Computed values

Formula; Symmetry; System; Theory; Remark; Result
zinc-blende Ge0.5Si0.5; -; substitutional Se impurity at the Ge site, modeled as ordered, charge state q = +2, no phonon scattering by electrons or holes; r²SCAN + T-matrix and Boltzmann transport; "this method missed its lab check on dopants that give free carriers; the real, disordered material conducts heat much less well"; "threshold defect concentration (lowering the lattice thermal conductivity at 300 K by 10%) 2.9e+19 cm⁻³; threshold defect concentration (lowering the lattice thermal conductivity at 300 K by 50%) 3.7e+20 cm⁻³"
MgO; Fm-3m; Bi on Mg's site, charge +1, no free-carrier scattering; r²SCAN + T-matrix and Boltzmann transport; "this method missed its lab check on dopants that give free carriers; the defect's scattering is probably a little low"; "threshold defect concentration (lowering the lattice thermal conductivity at 300 K by 10%) 1.2e+19 cm⁻³; threshold defect concentration (lowering the lattice thermal conductivity at 300 K by 50%) 1.7e+20 cm⁻³"
monoclinic hafnium dioxide; #14; substitutional Be impurity at the Hf site, charge state -2, off-site Be (interstitial–vacancy-like), free-carrier scattering neglected, directionally averaged; HSE06 (partly with r²SCAN force constants) + T-matrix and Boltzmann transport; "the same calculation in r2SCAN missed its lab check on dopants that give free carriers; the defect's scattering is probably a little low; the host's anharmonic force constants fit less well than usual"; "threshold defect concentration (lowering the lattice thermal conductivity at 300 K by 10%) 3.1e+19 cm⁻³; threshold defect concentration (lowering the lattice thermal conductivity at 300 K by 50%) 4.3e+20 cm⁻³"
c-boron monophosphide; -; interstitial Li atom, defect charge +1, carrier-phonon scattering not included; r²SCAN + T-matrix and Boltzmann transport; this method missed its lab check on dopants that give free carriers; "threshold defect concentration (lowering the lattice thermal conductivity at 300 K by 10%) 3.3e+19 cm⁻³; threshold defect concentration (lowering the lattice thermal conductivity at 300 K by 50%) 6.1e+20 cm⁻³"
wurtzite beryllia; #186; substitutional In impurity at the Be site, +1 charge state, excluding phonon scattering by free carriers, isotropic average; PBEsol (partly with r²SCAN force constants) + T-matrix and Boltzmann transport; "the same calculation in r2SCAN missed its lab check on dopants that give free carriers; the defect's scattering is probably a little low; from a small supercell, whose images affect the defect strongly"; "threshold defect concentration (lowering the lattice thermal conductivity at 300 K by 10%) 5e+18 cm⁻³; threshold defect concentration (lowering the lattice thermal conductivity at 300 K by 50%) 6.9e+19 cm⁻³"
diamond cubic elemental silicon; #227; Ru substitutional, charge-neutral; r²SCAN + T-matrix and Boltzmann transport; this method missed its lab check; "threshold defect concentration (lowering the lattice thermal conductivity at 300 K by 10%) 4.3e+18 cm⁻³; threshold defect concentration (lowering the lattice thermal conductivity at 300 K by 50%) 9.2e+19 cm⁻³"
c-indium sesquioxide; -; substitutional Pd impurity at the In site, S6 site of the In sublattice, net charge +1, ignoring scattering by free electrons and holes; HSE06 (partly with r²SCAN force constants) + T-matrix and Boltzmann transport; "the same calculation in r2SCAN missed its lab check on dopants that give free carriers; the defect's scattering is probably a little low"; threshold defect concentration (lowering the lattice thermal conductivity at 300 K by 10%) 2.5e+20 cm⁻³
4H-SiC; P63mc; Ru on Si's site, 4H polytype, hexagonal (h) Si site, neutral, averaged over directions; PBEsol (partly with r²SCAN force constants) + T-matrix and Boltzmann transport; "the same calculation in r2SCAN missed its lab check; from a small supercell, whose images affect the defect strongly"; "threshold defect concentration (lowering the lattice thermal conductivity at 300 K by 10%) 1.1e+18 cm⁻³; threshold defect concentration (lowering the lattice thermal conductivity at 300 K by 50%) 4.6e+19 cm⁻³"
zinc-blende indium(III) arsenide; #216; substitutional Be impurity at the In site, defect charge -1, carrier-phonon scattering not included; PBEsol (partly with r²SCAN force constants) + T-matrix and Boltzmann transport; "the same calculation in r2SCAN missed its lab check on dopants that give free carriers; the defect's scattering is probably a little low; the host's gap nearly or wholly closes in this functional"; "threshold defect concentration (lowering the lattice thermal conductivity at 300 K by 10%) 2e+19 cm⁻³; threshold defect concentration (lowering the lattice thermal conductivity at 300 K by 50%) 3.1e+20 cm⁻³"
cubic boron nitride; -; vacancy on the N sublattice, defect charge +1, carrier-phonon scattering not included; r²SCAN + T-matrix and Boltzmann transport; "this method missed its lab check on dopants that give free carriers; the defect's scattering is probably a little low; a lower structure may have been missed; this charge state may not be the stable one"; "threshold defect concentration (lowering the lattice thermal conductivity at 300 K by 10%) 6e+18 cm⁻³; threshold defect concentration (lowering the lattice thermal conductivity at 300 K by 50%) 9.4e+19 cm⁻³"
wurtzite aluminium nitride; #186; substitutional Co impurity at the Al site, defects with charge -1 and 3 unpaired electrons, no phonon scattering by free carriers, mean over crystal directions; PBEsol (partly with r²SCAN force constants) + T-matrix and Boltzmann transport; "the same calculation in r2SCAN missed its lab check on dopants that give free carriers; the defect's scattering is probably a little low; leaves out scattering by the defect's spin or reorientation"; "threshold defect concentration (lowering the lattice thermal conductivity at 300 K by 10%) 5.1e+18 cm⁻³; threshold defect concentration (lowering the lattice thermal conductivity at 300 K by 50%) 8.9e+19 cm⁻³"
B3 aluminium arsenide; -; substitutional Zr impurity at the Al site, defect charge +1, carrier-phonon scattering not included; HSE06 (partly with r²SCAN force constants) + T-matrix and Boltzmann transport; "the same calculation in r2SCAN missed its lab check on dopants that give free carriers; the defect's scattering is probably a little low"; "threshold defect concentration (lowering the lattice thermal conductivity at 300 K by 10%) 2.1e+18 cm⁻³; threshold defect concentration (lowering the lattice thermal conductivity at 300 K by 50%) 3.4e+19 cm⁻³"